DFT results

formula & symmetry & case & functional & result \\
\hline
Zn3BeTe4 & Pmn21 & interstitial H & the study of a defect (r²SCAN+rVV10, against HSE06's band edges) & ΔH$_{f}$ of the defect at E$_{F}$ = E$_{VBM}$ + E$_{g}$/2 in its most favorable growth limit 1.64 eV \\
CuMgHgInS₄ & I4̄, No. 82 & interstitial H (Hᵢ) & the study of a defect (r²SCAN, against HSE06's band edges) & ΔH$_{f}$ of the defect at E$_{F}$ = E$_{VBM}$ + E$_{g}$/2 in its most favorable growth limit 1.11 eV \\
BAs & R-3m & interstitial H & the study of a defect (r²SCAN+rVV10, against HSE06's band edges) & ΔH$_{f}$ of the defect at E$_{F}$ = E$_{VBM}$ + E$_{g}$/2 in its most favorable growth limit 2.25 eV \\
AgIn$_{3}$As$_{2}$S$_{2}$ & P$\bar{4}$m2 & interstitial H & the study of a defect (r²SCAN+rVV10, against HSE06's band edges) & ΔH$_{f}$ of the defect at E$_{F}$ = E$_{VBM}$ + E$_{g}$/2 in its most favorable growth limit 0.90 eV \\
Zr$_{2}$SnO$_{6}$ & P4$_{2}$/mnm & Sc on the Zr site & the study of a defect (r²SCAN, against HSE06's band edges, with one trapped carrier's self-interaction removed) & ΔH$_{f}$ of the defect at E$_{F}$ = E$_{VBM}$ + E$_{g}$/2 in its most favorable growth limit 0.12 eV \\
Nb$_{2}$TeSe$_{3}$I$_{4}$ & P1 & interstitial H & the study of a defect (r²SCAN+rVV10, against HSE06's band edges) & ΔH$_{f}$ of the defect at E$_{F}$ = E$_{VBM}$ + E$_{g}$/2 in its most favorable growth limit 1.54 eV \\
PbThI$_{6}$ & P$\bar{3}$1c & interstitial H & the study of a defect (r²SCAN+rVV10, against HSE06's band edges) & ΔH$_{f}$ of the defect at E$_{F}$ = E$_{VBM}$ + E$_{g}$/2 in its most favorable growth limit 1.70 eV; formation energy of H_i⁺ at the VBM 0.38 eV \\
Mg$_{3}$CdSe$_{4}$ & I$\bar{4}$2m & As on the Se site & the study of a defect (r²SCAN+rVV10, against HSE06's band edges) & ΔH$_{f}$ of the defect at E$_{F}$ = E$_{VBM}$ + E$_{g}$/2 in its most favorable growth limit 1.55 eV \\